Task: estimate the MACE-MPA-0 (machine-learned potential) result for NaLiAg₈Cl₁₀ (space group #2).
Answer: average volume per atom 21.9 Å³/atom

Q: What does MACE-MPA-0 (machine-learned potential) give for Ga substituting for Sn (site 2 of 3) in Sn3Si5 (space group Amm2) (1 in 12)?
A: The substitution energy E_sub is -0.41 eV.

Task: estimate the DFT-r2SCAN result for a selenium-on-sulfur substitution (Se_S) in AgCuS (space group #62) (1 in 8).
Answer: a-axis length 8.117 Å, b lattice parameter 4.000 Å, unit-cell edge length c 6.626 Å, average distance from the dopant site to its 5 nearest neighbors 2.480 Å and relative change in mean atomic volume 0.943 %

Task: estimate the DFT-PBE result for trogtalite (CoSe₂).
Answer: ΔE_f -0.28 eV atom⁻¹
In experiments on it, the formation enthalpy is -105.5 kJ/mol (298.15 K, selected mean of calorimetric and electrochemical cell values).

Task: estimate the SevenNet-0 (machine-learned potential) result for NaLiI₆O₁₆ (space group #81) (remark: doubtful: the cell and its end members may not have kept one structure).
Answer: energy relative to the composition-weighted average of NaI₃O₈ and LiI₃O₈ in their P4̄ forms 0.567 meV/atom

Q: What does DFT-PBEsol give for a neutral zirconium vacancy (V_Zr) in a sheet of ZrS₂ (36-atom cell)?
A: The E_vac − E_VBM is 6.36 eV.

Task: estimate the DFT-PBEsol result for Ca₃Ag₃As₂P (space group #189).
Answer: density 5.723 g/cm³, ⟨d_NN⟩ 2.774 Å, a-axis length 7.054 Å, unit-cell edge length c 4.206 Å, As–neighbour distance averaged over the 9 closest atoms 2.906 Å and P–neighbour distance averaged over the 9 closest atoms 2.772 Å

Q: What does SevenNet-l3i5 (machine-learned potential) give for monoclinic Cr₅Te₈ (space group #12)?
A: The ΔE_f is -0.26 eV atom⁻¹.